We ran transition-state theory on r2SCAN+rVV10 on the reaction [C7H5O2]* + HfCl4 → Cl* + [C7H5O2]HfCl3 at a full inhibitor layer of benzoic acid (bound by PhCOOH + OH* → C7H5O2* + H2O; 3.4 per nm²) on amorphous SiO2 with 4.1 OH/nm² (1.45 nm² cell, gas at 10 Pa) (remark: not checked against measurements; one patch of a glass that a learned potential made; the slab has a lower form; with estimated vibrations) and found that its activation energy from the local Arrhenius slope for gaseous product desorption at 250 °C is 0.73 eV, its log10(A_des / s⁻¹) for the gaseous product at 250 °C is 19.6 and its log10 k in s⁻¹ for the product desorption step at 250 °C is 12.6.